{"formula": "ordered NiGe₀.₅Si₀.₅", "sg": "Pmm2", "xc": "PBE", "cell volume per atom [Å3/atom]": 13}
{"formula": "In6TeSe2S3", "sg": "Cm", "case": "sheet, 2 layers", "xc": "PBE+D3(BJ)", "remark": "doubtful", "VBM depth below vacuum [eV]": 6.0}
{"formula": "ScInGaN3", "sg": "P3m1", "case": "(11-20) surface, 7.9 Å film", "xc": "RPBE", "remark": "doubtful: it includes the strain energy of another functional's geometry", "surface energy σ [J m⁻²]": 1.7}
{"formula": "CuPt-ordered Ga₀.₅Al₀.₅As", "case": "Si at the As position (SiAs) (next to 1 Al and 3 Ga), substitution level 1/14", "xc": "PBEsol+D3", "remark": "doubtful: it includes the strain energy of another functional's geometry", "energy of substitution [eV]": 1.6}